First-principles data

With DFT-HSE06, we obtain for Ca2IrRhN2 (calcium iridium rhodium nitride) [Pmmm] a volume of 16.5 Å³/atom.

Calculations on intermetallic Ir6SnPb5 [R32] with PET-OMAD-S (machine-learned potential) yield a volume of 20.5 Å³/atom.